First-principles data

## vacancy-compensated Ga-doped Pca2₁ ZrO2, Ga on 6.25% of cation sites and vacancies on 1.56% of O sites, -3% biaxial strain relative to the polar phase's (001) plane, lowest-energy orientation for this phase, one Zr30Ga2O63 SQS cell
r2SCAN meta-GGA results
remark: not checked against measurements
film energy relative to the polar orthorhombic phase (Pca2_1) film: -53.9 meV per formula unit

## vacancy-compensated Er-doped Pca2₁ ZrO2, Er on 6.25% of cation sites and vacancies on 1.56% of O sites, 0% biaxial strain relative to the polar phase's (001) plane, lowest-energy orientation for this phase, one Zr30Er2O63 SQS cell
GGA-PBEsol results
remark: not checked against measurements
film energy relative to the polar orthorhombic phase (Pca2_1) film: 0.0 meV per formula unit

## P21/c Hf0.5Zr0.5O2 with 6.25% of the cations replaced by Sr, charge-balanced by O vacancies at 3.12% site concentration, 0% biaxial strain relative to the polar phase's (111) plane, lowest-energy orientation for this phase, one Hf15Zr15Sr2O62 SQS cell
DFT-LDA results
remark: not checked against measurements; the monoclinic phase is strongly distorted
film energy relative to the polar orthorhombic phase (Pca2_1) film: 71.8 meV per formula unit

## monoclinic (P21/c) HfO2 with Sc on 6.25% of the cation sites and compensating vacancies on 1.56% of the O sites, clamped to the polar phase's (111) plane at 0% biaxial strain, in its own lowest orientation, one quasi-random Hf30Sc2O63 cell
HSE06 on r2SCAN+rVV10 geometries results
remark: not checked against measurements; the monoclinic phase is strongly distorted
film energy relative to the polar orthorhombic phase (Pca2_1) film: 8.3 meV per formula unit

## antipolar o-ZrO2 (Pbca), coherent with the (101) plane of the polar phase at +1% biaxial strain, in its own most stable orientation
GGA-PBEsol results
remark: not checked against measurements
film energy relative to the polar orthorhombic phase (Pca2_1) film: -7.6 meV per formula unit

## antipolar orthorhombic Pbca HfO2 with an indium cation fraction of 6.25% and a compensating oxygen-vacancy concentration of 1.56% of O sites, -2% biaxial strain relative to the polar phase's (111) plane, lowest-energy orientation for this phase, one Hf30In2O63 SQS cell
HSE06 on r2SCAN+rVV10 geometries results
remark: not checked against measurements
film energy relative to the polar orthorhombic phase (Pca2_1) film: -5.8 meV per formula unit

## tetragonal (P42/nmc) HfO2 with La on 6.25% of the cation sites and compensating vacancies on 1.56% of the O sites, clamped to the polar phase's (111) plane at +2% biaxial strain, in its own lowest orientation, one quasi-random Hf30La2O63 cell
HSE06 on r2SCAN+rVV10 geometries results
remark: the same calculation in r2SCAN+rVV10 missed its lab check; the tetragonal cell is distorted, and is tetragonal only on average
film energy relative to the polar orthorhombic phase (Pca2_1) film: 11.3 meV per formula unit

## N-doped antipolar Pbca ZrO2 (3.12% of anion sites) with charge-compensating vacancies on 1.56% of the O sites, clamping: polar-phase (111) plane at 0% biaxial strain, orientation: lowest in energy for this phase, cell: Zr32O61N2
r2SCAN+rVV10 results
remark: not checked against measurements
film energy relative to the polar orthorhombic phase (Pca2_1) film: -10.4 meV per formula unit

## antipolar orthorhombic Pbca ZrO2 with a neodymium cation fraction of 6.25% and a compensating oxygen-vacancy concentration of 1.56% of O sites, -2% biaxial strain relative to the polar phase's (001) plane, lowest-energy orientation for this phase, one Zr30Nd2O63 SQS cell
r2SCAN+rVV10 results
remark: not checked against measurements
film energy relative to the polar orthorhombic phase (Pca2_1) film: -35.9 meV per formula unit

## antipolar orthorhombic Pbca Hf0.5Zr0.5O2 with a calcium cation fraction of 6.25% and a compensating oxygen-vacancy concentration of 3.12% of O sites, -2% biaxial strain relative to the polar phase's (001) plane, lowest-energy orientation for this phase, one Hf15Zr15Ca2O62 SQS cell
DFT-LDA results
remark: not checked against measurements
film energy relative to the polar orthorhombic phase (Pca2_1) film: -48.1 meV per formula unit

## antipolar orthorhombic Pbca Hf0.5Zr0.5O2 with a scandium cation fraction of 12.5% and a compensating oxygen-vacancy concentration of 3.12% of O sites, -2% biaxial strain relative to the polar phase's (001) plane, lowest-energy orientation for this phase, one Hf14Zr14Sc4O62 SQS cell
DFT-LDA results
remark: not checked against measurements; the polar phase is strongly distorted
film energy relative to the polar orthorhombic phase (Pca2_1) film: -36.4 meV per formula unit

## tetragonal (P42/nmc) Hf0.5Zr0.5O2 with Ti on 12.5% of the cation sites, clamped to the polar phase's (001) plane at 0% biaxial strain, in its own lowest orientation, one quasi-random Hf14Zr14Ti4O64 cell
GGA-PBEsol results
remark: the same calculation in r2SCAN+rVV10 missed its lab check; the tetragonal cell is distorted, and is tetragonal only on average
film energy relative to the polar orthorhombic phase (Pca2_1) film: 24.7 meV per formula unit